Ga$_2$Al$_2$PAs$_3$ (space group P$\bar{4}$m2) ((001) in-plane biaxial strain of +1%, no out-of-plane cell relaxation) was studied in PBEsol (remark: without LO-TO splitting), where its highest phonon wavenumber at q = 0 (without LO–TO splitting) equals 408 cm⁻¹.

ScPb$_2$NbO$_6$ (space group Pmm2) was studied in PBEsol (remark: without LO-TO splitting), where its highest phonon wavenumber at q = 0 (without LO–TO splitting) equals 732 cm⁻¹.

Within PBEsol, rock-salt YSe (space group Fm-3m) (+1.2% biaxial strain in the (001) plane) (remark: without LO-TO splitting) is found to have a highest phonon wavenumber at q = 0 (without LO–TO splitting) of 218 cm⁻¹.

Within r²SCAN, Al$_2$PSb (space group R3m) (at 2 GPa) (remark: without LO-TO splitting) is found to have a highest phonon wavenumber at q = 0 (without LO–TO splitting) of 432 cm⁻¹.